DFT results

Sc$_2$NbCo$_2$ intermetallic (No. 71) by r2SCAN → elastic constant (C11) 159 GPa, elastic constant (C12) 129 GPa, elastic constant (C13) 73.8 GPa, elastic constant (C22) 212 GPa, elastic constant (C23) 56.8 GPa, elastic constant (C33) 158 GPa
K$_2$O$_6$S$_2$ (No. 150) by r2SCAN → elastic constant (C11) 26.1 GPa, elastic constant (C12) 10.5 GPa, elastic constant (C13) 8.8 GPa, elastic constant (C33) 28.0 GPa, elastic constant (C44) 13.2 GPa, elastic constant (C14) 0.6 GPa